{"formula": "wurtzite AlN with Si on 6.25% of the cation sites and compensating vacancies on 2.08% of the cation sites", "case": "(0001) film at +3% biaxial strain, one quasi-random Al44Si3N48 cell", "xc": "r²SCAN", "remark": "not checked against measurements", "longitudinal sound speed along c at open circuit [km/s]": 10.37}
{"formula": "wurtzite Ga0.75Sc0.25N doped with 8.33% Y on the cation sites", "case": "stress-free, one quasi-random Ga32Sc12Y4N48 cell", "xc": "LDA", "remark": "not checked against measurements", "longitudinal sound speed along c at open circuit [km/s]": 6.86}
{"formula": "hexagonal wurtzite AlN with a cation-site Ca fraction of 2.08% and an anion-site O fraction of 2.08%", "case": "stress-free, one quasi-random Al47CaN47O cell", "xc": "PBEsol", "longitudinal sound speed along c at open circuit [km/s]": 10.62}
{"formula": "wurtzite AlN doped with 50% Sc on the cation sites", "case": "stress-free, one quasi-random Al24Sc24N48 cell", "xc": "HSE06", "longitudinal sound speed along c at open circuit [km/s]": 7.93}
{"formula": "wurtzite GaN with 8.33% Zn and 8.33% Ti on the cation sublattice", "case": "stress-free, one quasi-random Ga40Zn4Ti4N48 cell", "xc": "r²SCAN+rVV10", "remark": "not checked against measurements", "longitudinal sound speed along c at open circuit [km/s]": 7.84}
{"formula": "wurtzite AlN with La on 8.33% of the cation sites, with the dopants filling adjacent basal planes in turn", "case": "stress-free, Al44La4N48 cell", "xc": "r²SCAN+rVV10", "longitudinal sound speed along c at open circuit [km/s]": 9.66}
{"formula": "wurtzite Al0.67Sc0.33N doped with 16.7% Ga on the cation sites", "case": "(0001) film at +3% biaxial strain, one quasi-random Al24Sc16Ga8N48 cell", "xc": "r²SCAN+rVV10", "remark": "not checked against measurements", "longitudinal sound speed along c at open circuit [km/s]": 7.95}
{"formula": "wurtzite ZnO doped with 33.3% Mg on the cation sites", "case": "(0001) film at +1% biaxial strain, one quasi-random Zn32Mg16O48 cell", "xc": "LDA", "remark": "not checked against measurements", "longitudinal sound speed along c at open circuit [km/s]": 6.65}
{"formula": "wurtzite Al0.67Sc0.33N with In on 8.33% of the cation sites", "case": "stress-free, one quasi-random Al28Sc16In4N48 cell", "xc": "HSE06", "longitudinal sound speed along c at open circuit [km/s]": 8.28}
{"formula": "Ti-doped wurtzite Al0.67Sc0.33N with Ti on 18.8% of cation sites and charge-compensating vacancies on 6.25% of cation sites", "case": "stress-free, one quasi-random Al20Sc16Ti9N48 cell", "xc": "r²SCAN", "longitudinal sound speed along c at open circuit [km/s]": 7.75}
{"formula": "Si-doped wurtzite AlN with Si on 6.25% of cation sites and charge-compensating vacancies on 2.08% of cation sites", "case": "stress-free, one quasi-random Al44Si3N48 cell", "xc": "LDA", "longitudinal sound speed along c at open circuit [km/s]": 10.85}
{"formula": "wurtzite GaN with 8.33% Ca and 8.33% Ti on the cation sublattice", "case": "(0001) film at -2% biaxial strain, one quasi-random Ga40Ca4Ti4N48 cell", "xc": "r²SCAN", "remark": "not checked against measurements", "longitudinal sound speed along c at open circuit [km/s]": 7.77}
{"formula": "wurtzite ZnO with Mg on 41.7% of the cation sites", "case": "stress-free, one quasi-random Zn28Mg20O48 cell", "xc": "HSE06", "remark": "not checked against measurements", "longitudinal sound speed along c at open circuit [km/s]": 6.97}
{"formula": "wurtzite GaN with Mg on 16.7% of the cation sites and Nb on 8.33% of the cation sites", "case": "stress-free, one quasi-random Ga36Mg8Nb4N48 cell", "xc": "r²SCAN", "remark": "not checked against measurements", "longitudinal sound speed along c at open circuit [km/s]": 7.61}
{"formula": "wurtzite AlN with P on 4.17% of the anion sites", "case": "stress-free, Al48P2N46 cell", "xc": "LDA", "longitudinal sound speed along c at open circuit [km/s]": 10.87}
{"formula": "wurtzite AlN with Ca on 18.8% of the cation sites and compensating vacancies on 6.25% of the N sites", "case": "stress-free, one quasi-random Al39Ca9N45 cell", "xc": "HSE06", "longitudinal sound speed along c at open circuit [km/s]": 8.64}
{"formula": "wurtzite GaN doped with 4.17% Er on the cation sites", "case": "stress-free, one quasi-random Ga46Er2N48 cell", "xc": "PBEsol", "remark": "not checked against measurements", "longitudinal sound speed along c at open circuit [km/s]": 7.53}
{"formula": "wurtzite GaN with Sc on 25% of the cation sites", "case": "(0001) film at -2% biaxial strain, one quasi-random Ga36Sc12N48 cell", "xc": "r²SCAN", "remark": "not checked against measurements", "longitudinal sound speed along c at open circuit [km/s]": 7.69}
{"formula": "wurtzite GaN with Ca on 8.33% of the cation sites and Zr on 8.33% of the cation sites", "case": "(0001) film at 0% biaxial strain, one quasi-random Ga40Ca4Zr4N48 cell", "xc": "LDA", "remark": "not checked against measurements", "longitudinal sound speed along c at open circuit [km/s]": 7.28}
{"formula": "wurtzite AlN with In on 4.17% of the cation sites and Y on 4.17% of the cation sites", "case": "stress-free, one quasi-random Al44In2Y2N48 cell", "xc": "PBEsol", "longitudinal sound speed along c at open circuit [km/s]": 9.88}
{"formula": "wurtzite AlN doped with 4.17% B on the cation sites", "case": "(0001) film at 0% biaxial strain, one quasi-random Al46B2N48 cell", "xc": "PBEsol", "remark": "not checked against measurements", "longitudinal sound speed along c at open circuit [km/s]": 10.92}
{"formula": "wurtzite GaN with Be on 2.08% of the cation sites and O on 2.08% of the anion sites", "case": "stress-free, one quasi-random Ga47BeN47O cell", "xc": "PBEsol", "remark": "not checked against measurements", "longitudinal sound speed along c at open circuit [km/s]": 7.97}
{"formula": "Hf-doped wurtzite AlN with Hf on 6.25% of cation sites and charge-compensating vacancies on 2.08% of cation sites", "case": "(0001) film at +3% biaxial strain, one quasi-random Al44Hf3N48 cell", "xc": "r²SCAN+rVV10", "remark": "not checked against measurements", "longitudinal sound speed along c at open circuit [km/s]": 8.93}
{"formula": "wurtzite GaN doped with 4.17% B on the cation sites", "case": "(0001) film at -2% biaxial strain, one quasi-random Ga46B2N48 cell", "xc": "LDA", "remark": "not checked against measurements", "longitudinal sound speed along c at open circuit [km/s]": 8.52}